BaLaTi2O6 (space group P4/mmm), neutral N at an interstitial site (N(i)), 30-atom supercell by r²SCAN+D3(BJ) → density of electronic states g(E) within roughly 0.4 eV on either side of the Fermi level 0.237 states/eV per atom
Lu2Pt10AsP (space group I4/mmm) by AM05 → density of electronic states g(E) within roughly 0.4 eV on either side of the Fermi level 0.252 states/eV per atom
rock-salt NbC (space group Fm-3m), Mg substituting for Nb, 1 in 16 by HSEsol → density of electronic states g(E) within roughly 0.4 eV on either side of the Fermi level 0.303 states/eV per atom
PdAl2 (space group Fm-3m), Pt-on-Pd substitution (PtPd), 25% Pt-doped by HSEsol (remark: doubtful) → density of electronic states g(E) within roughly 0.4 eV on either side of the Fermi level 0.275 states/eV per atom
Sc4Se3S (space group Cmmm), neutral Se vacancy (VSe) (site 2 of 2), 32-atom supercell by HSE → density of electronic states g(E) within roughly 0.4 eV on either side of the Fermi level 0.445 states/eV per atom
Sc4AgAl3 (space group Pmmm) by rMS-RPBEl → density of electronic states g(E) within roughly 0.4 eV on either side of the Fermi level 0.630 states/eV per atom
Ta2RuCo5 (space group Cmmm), Zr-on-Ta substitution (ZrTa), site fraction 1/8 by r²SCAN → density of electronic states g(E) within roughly 0.4 eV on either side of the Fermi level 0.962 states/eV per atom
BaCaCoN2 (space group C2/m) by r²SCAN → density of electronic states g(E) within roughly 0.4 eV on either side of the Fermi level 0.421 states/eV per atom, degree of spin polarisation around E_F -48.11 %, max. atomic spin moment m_s 1.568 μB
Mg7CuSi4 (space group Cm), middle dopant–dopant configuration by HSE → density of electronic states g(E) within roughly 0.4 eV on either side of the Fermi level 0.227 states/eV per atom
PdIn (space group Pm-3m) by GGA-PBEsol → density of electronic states g(E) within roughly 0.4 eV on either side of the Fermi level 0.366 states/eV per atom
Pt5PdSe12 (space group C2/m), Br-on-Se substitution (BrSe) (site 4 of 4), site fraction 1/24 by r²SCAN+rVV10+SOC → density of electronic states g(E) within roughly 0.4 eV on either side of the Fermi level 0.200 states/eV per atom
Ti3AlC (space group Cmcm), Si-on-C substitution (SiC), site fraction 1/6 by LDA → density of electronic states g(E) within roughly 0.4 eV on either side of the Fermi level 0.720 states/eV per atom
Cr3GaN (space group R-3m), Hg-on-Ga substitution (HgGa), site fraction 1/7 by r²SCAN+SOC → density of electronic states g(E) within roughly 0.4 eV on either side of the Fermi level 0.936 states/eV per atom
Ta5VCN5 (space group P3m1), neutral C vacancy (Vac(C)), 48-atom supercell by OFR2 → density of electronic states g(E) within roughly 0.4 eV on either side of the Fermi level 0.243 states/eV per atom
SrLa2Rh9 (space group R-3m), neutral La vacancy (VLa), 36-atom supercell by SG4 → density of electronic states g(E) within roughly 0.4 eV on either side of the Fermi level 1.253 states/eV per atom
Cu2CoTi3S8 (space group R-3m), As-on-S substitution (AsS) (next to 1 Cu and 3 Ti), site fraction 1/16 by r²SCAN → density of electronic states g(E) within roughly 0.4 eV on either side of the Fermi level 0.321 states/eV per atom, degree of spin polarisation around E_F 31.03 %, net magnetic moment of the simulation cell (spin only) 1.029 μB, max. atomic spin moment m_s 0.870 μB